DFT results

* alpha-Al₂O₃ (space group R-3c), oxygen-carbon pair (Oᵢ–C_Al), C1 geometry, q = +1: RPBE at r²SCAN's lattice interatomic distance d_C–O from the defect C, averaged over 4 adjacent O atoms 1.415 Å, 2nd-shortest O-C bond distance at the defect site 1.408 Å
* α-quartz SiO2 (space group P3221), C on Si's site next to Ge on Si's site, charge 0, C1 symmetry: HSE06 at r²SCAN's lattice interatomic distance d_C–O from the defect C, averaged over 4 adjacent O atoms 1.384 Å
* monoclinic HfO₂ (space group P2₁/c), carbon in an interstitial position (Cᵢ), C1 geometry, q = +4: DFT (r2SCAN) (remark: the structure may be metastable in r2SCAN) interatomic distance d_C–O from the defect C, averaged over 4 adjacent O atoms 1.403 Å, total spin magnetic moment 0 μ_B